Simulation summary

[SevenNet-l3i5 (machine-learned potential)] ZrSi5Ge6 in Cm, monoclinic: bulk modulus = 66 GPa